DFT results

1. In-Ga-O in the amorphous phase (In:Ga at. ratio 2:1), O atom (bonded to 2 In and 2 Ga; 2.52 Å from the defect) at an O vacancy holding two H (charge 0; as two H on metals; the missing O was bonded to 2 In and 2 Ga; nearest metals In at 1.9 Å, Ga at 2.1 Å, In at 2.1 Å, Ga at 2.9 Å and Ga at 3.4 Å): r2SCAN meta-GGA (remark: not checked against measurements; a learned potential made the glass; includes a lasting rearrangement of the glass; with the core hole its sign may differ) O 1s binding energy shift without final-state effects, relative to the O average in the defect-free film 0.59 eV, change in the atom's initial-state O 1s binding energy on introducing the defect 0.20 eV
2. amorphous indium gallium zinc oxide with an atomic ratio of In:Ga:Zn = 2:3:1, O atom (bonded to 3 Ga and 1 Zn; to 1 In and 3 Ga without the defect; 2.65 Å from the defect) at interstitial H (charge -1; as H on metal; nearest metals Ga at 1.6 Å, In at 1.9 Å, Ga at 2.9 Å, In at 3.3 Å and Ga at 3.4 Å): r2SCAN meta-GGA (remark: not checked against measurements; a learned potential made the glass; usually not the lowest form at this charge; includes a lasting rearrangement of the glass; without the cell's charged background, about 0.2 eV higher per unit of positive charge; with the core hole its sign may differ) O 1s binding energy shift without final-state effects, relative to the O average in the defect-free film 0.04 eV, change in the atom's initial-state O 1s binding energy on introducing the defect 0.15 eV
3. amorphous indium gallium zinc oxide with an atomic ratio of In:Ga:Zn = 1:4:1, O atom (bonded to 1 In, 1 Ga and 2 Zn; 3.85 Å from the defect) at an O vacancy holding two H (charge +2; as one H on metal and a hydroxyl; the missing O was bonded to 3 Ga; nearest metals Ga at 1.5 Å, Zn at 2.9 Å, Ga at 3.0 Å, Ga at 3.0 Å and Ga at 3.0 Å): r2SCAN meta-GGA (remark: not checked against measurements; a learned potential made the glass; includes a lasting rearrangement of the glass; without the cell's charged background, about 0.2 eV higher per unit of positive charge; with the core hole its sign may differ) O 1s binding energy shift without final-state effects, relative to the O average in the defect-free film 0.07 eV, change in the atom's initial-state O 1s binding energy on introducing the defect -0.05 eV
4. amorphous indium gallium zinc oxide with an atomic ratio of In:Ga:Zn = 3:1:2, O atom (bonded to 5 In; to 4 In without the defect; 2.82 Å from the defect) at an O vacancy (charge 0; the missing O was bonded to 4 In; nearest metals In at 2.0 Å, In at 2.1 Å, In at 2.2 Å, In at 2.6 Å and Ga at 3.5 Å): r2SCAN meta-GGA (remark: not checked against measurements; a learned potential made the glass; includes a lasting rearrangement of the glass; with the core hole its sign may differ) O 1s binding energy shift without final-state effects, relative to the O average in the defect-free film -0.01 eV, change in the atom's initial-state O 1s binding energy on introducing the defect 0.16 eV
5. In-Ga-O in the amorphous phase (In:Ga at. ratio 1:1), O atom (bonded to 2 In and 2 Ga; 3.39 Å from the defect) at an O vacancy (charge +2; the missing O was bonded to 3 In and 1 Ga; nearest metals In at 2.4 Å, In at 2.5 Å, Ga at 2.7 Å, In at 2.7 Å and Ga at 3.2 Å): r2SCAN meta-GGA (remark: not checked against measurements; a learned potential made the glass; the structure isn't a minimum in HSE06; without the cell's charged background, about 0.2 eV higher per unit of positive charge; with the core hole its sign may differ) O 1s binding energy shift without final-state effects, relative to the O average in the defect-free film 0.35 eV, change in the atom's initial-state O 1s binding energy on introducing the defect 0.17 eV
6. amorphous In-Ga-Zn oxide (In:Ga:Zn = 2:1:2), O atom (bonded to 2 In and 1 Ga; to 2 In, 1 Ga and 1 Zn without the defect; 3.07 Å from the defect) at interstitial H (charge -1; as H on metal; nearest metals Zn at 1.7 Å, Zn at 1.7 Å, In at 3.2 Å, In at 3.2 Å and Zn at 3.5 Å): r2SCAN meta-GGA (remark: not checked against measurements; a learned potential made the glass; usually not the lowest form at this charge; without the cell's charged background, about 0.2 eV higher per unit of positive charge; with the core hole its sign may differ) O 1s binding energy shift without final-state effects, relative to the O average in the defect-free film -0.69 eV, change in the atom's initial-state O 1s binding energy on introducing the defect -0.06 eV
7. In-Zn-O in the amorphous phase (In:Zn at. ratio 5:1), O atom (bonded to 1 In and 3 Zn; 2.81 Å from the defect) at interstitial H (charge -1; as a hydroxyl; nearest metals Zn at 2.5 Å, Zn at 2.7 Å, In at 2.8 Å, In at 2.8 Å and In at 2.9 Å): r2SCAN meta-GGA (remark: not checked against measurements; a learned potential made the glass; it may ionize in a larger cell; metals trap two of the electrons, and in HSE06 such forms are almost never as stable as charge +1; without the cell's charged background, about 0.2 eV higher per unit of positive charge; with the core hole its sign may differ) O 1s binding energy shift without final-state effects, relative to the O average in the defect-free film 0.05 eV, change in the atom's initial-state O 1s binding energy on introducing the defect -0.04 eV
8. amorphous In-Ga oxide (In:Ga = 1:5), O atom (bonded to 3 Ga; 3.31 Å from the defect) at an O vacancy with one H 3.0 Å away (charge -1; as H on metal; the missing O was bonded to 3 Ga; the metals nearest to the vacant site are Ga at 1.4 Å, Ga at 1.7 Å, Ga at 2.2 Å, Ga at 3.5 Å and Ga at 3.5 Å): r2SCAN meta-GGA (remark: not checked against measurements; a learned potential made the glass; metals trap two of the electrons, and in HSE06 such forms are almost never as stable as charge +1; includes a lasting rearrangement of the glass; without the cell's charged background, about 0.2 eV higher per unit of positive charge; with the core hole its sign may differ) O 1s binding energy shift without final-state effects, relative to the O average in the defect-free film 0.21 eV, change in the atom's initial-state O 1s binding energy on introducing the defect -0.07 eV
9. In-Zn-O in the amorphous phase (In:Zn at. ratio 1:5), O atom (bonded to 2 In and 2 Zn; 3.71 Å from the defect) at an O vacancy holding one H (charge +1; as H on metal; the missing O was bonded to 2 In and 2 Zn; nearest metals Zn at 2.0 Å, In at 2.2 Å, Zn at 2.3 Å, In at 2.4 Å and In at 2.8 Å): r2SCAN meta-GGA (remark: not checked against measurements; a learned potential made the glass; without the cell's charged background, about 0.2 eV higher per unit of positive charge; with the core hole its sign may differ) O 1s binding energy shift without final-state effects, relative to the O average in the defect-free film -0.19 eV, change in the atom's initial-state O 1s binding energy on introducing the defect 0.15 eV
10. In-Ga-O in the amorphous phase (In:Ga at. ratio 1:2), O atom (bonded to 2 In and 1 Ga; 3.08 Å from the defect) at an O vacancy holding one H (charge +1; as H on metal; the missing O was bonded to 1 In and 2 Ga; nearest metals Ga at 1.7 Å, In at 2.2 Å, Ga at 2.4 Å, In at 3.2 Å and Ga at 3.6 Å): r2SCAN meta-GGA (remark: not checked against measurements; a learned potential made the glass; without the cell's charged background, about 0.2 eV higher per unit of positive charge; with the core hole its sign may differ) O 1s binding energy shift without final-state effects, relative to the O average in the defect-free film -0.29 eV, change in the atom's initial-state O 1s binding energy on introducing the defect -0.03 eV
11. amorphous In-Ga oxide (In:Ga = 3:1), O atom (bonded to 3 In and 1 Ga; 3.97 Å from the defect) at interstitial H (charge +1; as a hydroxyl; nearest metals Ga at 2.5 Å, In at 2.5 Å, In at 2.6 Å, In at 2.6 Å and In at 3.1 Å): r2SCAN meta-GGA (remark: not checked against measurements; a learned potential made the glass; without the cell's charged background, about 0.2 eV higher per unit of positive charge; with the core hole its sign may differ) O 1s binding energy shift without final-state effects, relative to the O average in the defect-free film -0.03 eV, change in the atom's initial-state O 1s binding energy on introducing the defect 0.18 eV
12. a-In2O3, O atom (bonded to 3 In; 3.00 Å from the defect) at interstitial H (charge +1; as a hydroxyl; nearest metals In at 2.4 Å, In at 2.4 Å, In at 2.5 Å, In at 2.7 Å and In at 3.5 Å): r2SCAN meta-GGA (remark: not checked against measurements; a learned potential made the glass; the structure isn't a minimum in HSE06; without the cell's charged background, about 0.2 eV higher per unit of positive charge; with the core hole its sign may differ) O 1s binding energy shift without final-state effects, relative to the O average in the defect-free film -0.07 eV, change in the atom's initial-state O 1s binding energy on introducing the defect 0.05 eV
13. amorphous Ga-Zn oxide (Ga:Zn = 1:5), O atom (bonded to 1 Ga and 3 Zn; 2.90 Å from the defect) at an O vacancy (charge +2; the missing O was bonded to 2 Ga and 1 Zn; nearest metals Ga at 2.1 Å, Zn at 2.6 Å, Zn at 3.0 Å, Ga at 3.3 Å and Zn at 3.4 Å): r2SCAN meta-GGA (remark: not checked against measurements; a learned potential made the glass; without the cell's charged background, about 0.2 eV higher per unit of positive charge; with the core hole its sign may differ) O 1s binding energy shift without final-state effects, relative to the O average in the defect-free film 0.53 eV, change in the atom's initial-state O 1s binding energy on introducing the defect -0.03 eV
14. amorphous Ga-Zn oxide (Ga:Zn = 5:1), O atom (bonded to 3 Ga; to 4 Ga without the defect; 3.03 Å from the defect) at an O vacancy holding one H (charge -1; as H on metal; the missing O was bonded to 3 Ga; nearest metals Ga at 1.9 Å, Ga at 2.0 Å, Ga at 2.5 Å, Ga at 2.9 Å and Zn at 3.0 Å): r2SCAN meta-GGA (remark: not checked against measurements; a learned potential made the glass; metals trap two of the electrons; includes a lasting rearrangement of the glass; without the cell's charged background, about 0.2 eV higher per unit of positive charge; with the core hole its sign may differ) O 1s binding energy shift without final-state effects, relative to the O average in the defect-free film -0.44 eV, change in the atom's initial-state O 1s binding energy on introducing the defect -0.77 eV
15. amorphous indium gallium zinc oxide with an atomic ratio of In:Ga:Zn = 1:3:6, O atom (bonded to 2 In and 2 Zn; 2.78 Å from the defect) at an O vacancy holding two H (charge +2; as one H on metal and a hydroxyl; the missing O was bonded to 3 In and 1 Zn; nearest metals In at 2.2 Å, In at 2.4 Å, Zn at 2.5 Å, In at 3.1 Å and In at 3.2 Å): r2SCAN meta-GGA (remark: not checked against measurements; a learned potential made the glass; without the cell's charged background, about 0.2 eV higher per unit of positive charge; with the core hole its sign may differ) O 1s binding energy shift without final-state effects, relative to the O average in the defect-free film -0.09 eV, change in the atom's initial-state O 1s binding energy on introducing the defect 0.18 eV
16. amorphous indium gallium zinc oxide with an atomic ratio of In:Ga:Zn = 5:1:6, O atom (bonded to 1 In, 1 Ga and 2 Zn; 2.51 Å from the defect) at an O vacancy (charge +2; the missing O was bonded to 1 In, 1 Ga and 2 Zn; nearest metals Zn at 1.9 Å, Zn at 2.2 Å, Ga at 2.4 Å, In at 2.6 Å and Zn at 3.1 Å): r2SCAN meta-GGA (remark: not checked against measurements; a learned potential made the glass; without the cell's charged background, about 0.2 eV higher per unit of positive charge; with the core hole its sign may differ) O 1s binding energy shift without final-state effects, relative to the O average in the defect-free film 0.27 eV, change in the atom's initial-state O 1s binding energy on introducing the defect 0.14 eV
17. amorphous Ga-Zn oxide (Ga:Zn = 2:1), O atom (bonded to 1 Ga and 2 Zn; 2.73 Å from the defect) at an O vacancy with two H 3.4 and 5.8 Å away (charge +2; as one H on metal and a hydroxyl; the missing O was bonded to 2 Ga and 1 Zn; the metals nearest to the vacant site are Ga at 1.7 Å, Ga at 2.0 Å, Zn at 2.2 Å, Ga at 3.3 Å and Zn at 3.4 Å): r2SCAN meta-GGA (remark: not checked against measurements; a learned potential made the glass; includes a lasting rearrangement of the glass; without the cell's charged background, about 0.2 eV higher per unit of positive charge; with the core hole its sign may differ) O 1s binding energy shift without final-state effects, relative to the O average in the defect-free film -0.25 eV, change in the atom's initial-state O 1s binding energy on introducing the defect 0.18 eV
18. amorphous In-Zn oxide (In:Zn = 2:1), O atom (bonded to 2 In and 2 Zn; 3.54 Å from the defect) (the higher in shift of 2 such) at an O vacancy holding two H (charge +2; as one H on metal and a hydroxyl; the missing O was bonded to 4 In; nearest metals In at 2.1 Å, In at 2.3 Å, In at 2.3 Å, In at 2.7 Å and Zn at 3.7 Å): r2SCAN meta-GGA (remark: not checked against measurements; a learned potential made the glass; without the cell's charged background, about 0.2 eV higher per unit of positive charge; with the core hole its sign may differ) O 1s binding energy shift without final-state effects, relative to the O average in the defect-free film 0.61 eV, change in the atom's initial-state O 1s binding energy on introducing the defect 0.31 eV
19. amorphous Ga-Zn oxide (Ga:Zn = 1:1), O atom (neighbours Zn at 1.94 Å (which has 4 O), Zn at 2.03 Å (4 O), Zn at 2.03 Å (4 O), Zn at 2.06 Å (3 O); 2.98 Å from the defect) at interstitial H (charge -1; as H on metal; nearest metals Zn at 1.7 Å, Zn at 1.8 Å, Zn at 2.3 Å, Zn at 2.4 Å and Zn at 2.7 Å): r2SCAN meta-GGA (remark: not checked against measurements; a learned potential made the glass; usually not the lowest form at this charge; includes a lasting rearrangement of the glass; without the cell's charged background, about 0.2 eV higher per unit of positive charge; with the core hole its sign may differ) O 1s binding energy shift without final-state effects, relative to the O average in the defect-free film -0.14 eV, change in the atom's initial-state O 1s binding energy on introducing the defect 0.65 eV
20. amorphous indium gallium zinc oxide with an atomic ratio of In:Ga:Zn = 2:1:1, O atom (bonded to 4 In; 2.75 Å from the defect) at interstitial H (charge +1; as a hydroxyl; nearest metals Zn at 2.6 Å, In at 2.7 Å, In at 3.0 Å, In at 3.0 Å and In at 3.0 Å): r2SCAN meta-GGA (remark: not checked against measurements; a learned potential made the glass; includes a lasting rearrangement of the glass; without the cell's charged background, about 0.2 eV higher per unit of positive charge; with the core hole its sign may differ) O 1s binding energy shift without final-state effects, relative to the O average in the defect-free film 0.31 eV, change in the atom's initial-state O 1s binding energy on introducing the defect -0.02 eV
21. In-Zn-O in the amorphous phase (In:Zn at. ratio 1:2), O atom (bonded to 2 In and 2 Zn; 3.45 Å from the defect) at an O vacancy holding two H (charge +2; as one H on metal and a hydroxyl; the missing O was bonded to 1 In and 3 Zn; nearest metals Zn at 1.7 Å, In at 1.9 Å, Zn at 2.2 Å, Zn at 2.7 Å and In at 3.3 Å): r2SCAN meta-GGA (remark: not checked against measurements; a learned potential made the glass; without the cell's charged background, about 0.2 eV higher per unit of positive charge; with the core hole its sign may differ) O 1s binding energy shift without final-state effects, relative to the O average in the defect-free film 0.44 eV, change in the atom's initial-state O 1s binding energy on introducing the defect 0.07 eV
22. amorphous indium gallium zinc oxide with an atomic ratio of In:Ga:Zn = 10:1:1, O atom (bonded to 3 In; 3.07 Å from the defect) at an O vacancy holding one H (charge -1; as H on metal; the missing O was bonded to 3 In; nearest metals In at 1.8 Å, In at 2.2 Å, In at 2.2 Å, In at 2.9 Å and In at 3.6 Å): r2SCAN meta-GGA (remark: not checked against measurements; a learned potential made the glass; it may ionize in a larger cell; metals trap two of the electrons, and in HSE06 such forms are almost never as stable as charge +1; without the cell's charged background, about 0.2 eV higher per unit of positive charge; with the core hole its sign may differ) O 1s binding energy shift without final-state effects, relative to the O average in the defect-free film -0.19 eV, change in the atom's initial-state O 1s binding energy on introducing the defect 0.03 eV
23. In-Zn-O in the amorphous phase (In:Zn at. ratio 1:1), O atom (bonded to 2 In and 1 Zn; 3.37 Å from the defect) at an O vacancy with one H 3.6 Å away (charge -1; as H on metal; the missing O was bonded to 1 In and 3 Zn; the metals nearest to the vacant site are In at 2.0 Å, Zn at 2.1 Å, In at 2.4 Å, In at 2.6 Å and Zn at 3.1 Å): r2SCAN meta-GGA (remark: not checked against measurements; a learned potential made the glass; it may ionize in a larger cell; metals trap two of the electrons, and in HSE06 such forms are almost never as stable as charge +1; without the cell's charged background, about 0.2 eV higher per unit of positive charge; with the core hole its sign may differ) O 1s binding energy shift without final-state effects, relative to the O average in the defect-free film -0.49 eV, change in the atom's initial-state O 1s binding energy on introducing the defect 0.15 eV
24. a-Ga2O3, O atom (neighbours Ga at 1.85 Å (which has 5 O), Ga at 1.87 Å (4 O), Ga at 1.95 Å (5 O); 2.57 Å from the defect) at an O vacancy holding one H (charge -1; as H on metal; the missing O was bonded to 3 Ga; nearest metals Ga at 1.7 Å, Ga at 1.7 Å, Ga at 2.0 Å, Ga at 3.3 Å and Ga at 3.3 Å): r2SCAN meta-GGA (remark: not checked against measurements; a learned potential made the glass; metals trap two of the electrons; without the cell's charged background, about 0.2 eV higher per unit of positive charge; with the core hole its sign may differ) O 1s binding energy shift without final-state effects, relative to the O average in the defect-free film -0.13 eV, change in the atom's initial-state O 1s binding energy on introducing the defect -0.50 eV